With rev-vdW-DF2, we obtain for Ni(CH3CH(CH3)NC(CH3)NC(CH3)CH3)(iPr-amd) adsorbed on Al/Ni-terminated NiAl(110) (iPr-amd: N,N'-diisopropylacetamidinate) (remark: some starts fell apart, so it may be short-lived) a Bader net charge Q_ads of -2.09 e, a ΔΦ upon adsorption (1 adsorbate per 1.64 nm²) of -1.52 eV and a highest harmonic vibrational frequency of the adsorbate of 3107 cm^-1.

With ωB97M-V/C-PCM//B3LYP-D4, we obtain for the reaction between H3PO4 and GeH2(GeH3)2 in aqueous solution giving P(O)(OH)2(OGeH(GeH3)2) and H2 (undissociated molecules at 1 mol/L in pure water, no explicit solvent) (remark: checked against only a few measurements) a free energy of reaction ΔG_r (T = 25 °C) of 1.6 kJ/mol.